Computed values

According to GGA-PBEsol, Na2NiO2 (Immm, No. 71) (+1% uniaxial strain parallel to [100]) (remark: without LO-TO splitting) has a highest Γ-point phonon frequency of 593 1/cm.

At the GGA-PBE level, PNbS4 (I-4, No. 82) (remark: without LO-TO splitting) shows a highest Γ-point phonon frequency of 414 1/cm.